PBEsol predicts that O-site C (site 1 of 4) in grossite CaAl4O7 (substitution level 1/28) has a net spin moment of the cell of 2 μB and a largest spin moment on one atom of 0.978 μB.

LDA+U predicts that I substituting for Cl (site 1 of 3) in CsCaMnCl6 (C2) (1 in 18) has a net spin moment of the cell of 12 μB and a largest spin moment on one atom of 4.053 μB.

LDA+U gives Pb-site Ga in UPbO4 (Pbcm) (substitution level 1/4) a net spin moment of the cell of 1 μB and a largest spin moment on one atom of 0.417 μB.

r²SCAN gives the neutral Ga vacancy in GaAl2As3 (Cmc21) (periodic cell with 72 atoms) (remark: doubtful: the moment doesn't fit the electron count, so bands are partly filled on this k-mesh) a net spin moment of the cell of 2 μB and a largest spin moment on one atom of 0.345 μB.